Computed values

When CaMg₃P₂N₆ [P1, triclinic] is calculated with r2SCAN, the lowest optical phonon at the zone centre (negative if imaginary) is 196.3 cm⁻¹, the mean electronic relative permittivity is 4.126 and the long-wavelength refractive index (mean over directions) is 2.031.
We ran PET-MAD-S 1.6 (machine-learned potential) on ordered Ba₀.₂₅Ca₀.₇₅Ge₂ [R32, rhombohedral] and found that its lowest optical phonon at the zone centre (negative if imaginary) is -47.59 cm⁻¹.
When TaCr2Mn [F-43m] (+2.4% biaxial strain in the (111) plane) is calculated with PBEsol, the lowest optical phonon at the zone centre (negative if imaginary) is 209.5 cm⁻¹.
When cadmium orthosilicate [I4/mmm, tetragonal] (on the lattice of Sr2SiO4) is calculated with r2SCAN, the lowest optical phonon at the zone centre (negative if imaginary) is -45.62 cm⁻¹, the mean electronic relative permittivity is 4.880 and the long-wavelength refractive index (mean over directions) is 2.209.
We ran Stillinger-Weber (force field) on ordered ZnS₀.₂Se₀.₈ [I4̄, tetragonal] and found that its lowest optical phonon at the zone centre (negative if imaginary) is 105.2 cm⁻¹.
We ran PBEsol on WRh₃ [P6₃/mmc, hexagonal] and found that its lowest optical phonon at the zone centre (negative if imaginary) is 110.9 cm⁻¹.
We ran PET-MAD-S 1.6 (machine-learned potential) on Ti6SiSn2 [P-62m] and found that its lowest optical phonon at the zone centre (negative if imaginary) is 110.5 cm⁻¹.
We ran SevenNet-l3i5 (machine-learned potential) on VNi [P2₁/m, monoclinic] (-0.8% uniaxial strain along [010]) and found that its lowest optical phonon at the zone centre (negative if imaginary) is 102.0 cm⁻¹.
We ran HSE06 on FrRb2TaO4 [I-42m] (on the lattice of FrK2TaO4) and found that its lowest optical phonon at the zone centre (negative if imaginary) is -44.02 cm⁻¹.
When CrAg₃Se₄ [P4̄3m, cubic] is calculated with HSE06 (remark: doubtful: the cell isn't fully relaxed), the lowest optical phonon at the zone centre (negative if imaginary) is 23.73 cm⁻¹.
When HgSnAsSb [R3m, rhombohedral] is calculated with PET-OMat-S (machine-learned potential), the lowest optical phonon at the zone centre (negative if imaginary) is 29.26 cm⁻¹.
We ran PBEsol on Ti2WCu [P4/mmm] and found that its lowest optical phonon at the zone centre (negative if imaginary) is 143.6 cm⁻¹, its resistivity from phonons at 300 K (in the basal plane) is 27.61 μΩ cm, its resistivity from phonons at 300 K (along c) is 26.68 μΩ cm, its electron-phonon coupling constant λ is 0.559 and its electrons' mean free path at 300 K is 3.476 nm.
We ran r2SCAN on ZnTl₂SnAs₄ [I4̄2m, tetragonal] and found that its lowest optical phonon at the zone centre (negative if imaginary) is 41.06 cm⁻¹.
When Y₆In₂GaP₃ [C2/m, monoclinic] (+0.5% biaxial strain in the (010) plane) is calculated with PBEsol, the lowest optical phonon at the zone centre (negative if imaginary) is 50.30 cm⁻¹.
When MnP-type vanadium monosulfide (+2.25% shear strain between [001] and [100]) is calculated with PET-OMAD-S (machine-learned potential), the lowest optical phonon at the zone centre (negative if imaginary) is 147.1 cm⁻¹.
We ran HSE06 on Ag₆AsPS₈ [Pm, monoclinic] (-2.4% uniaxial strain along [100], other dimensions held) and found that its lowest optical phonon at the zone centre (negative if imaginary) is 25.97 cm⁻¹.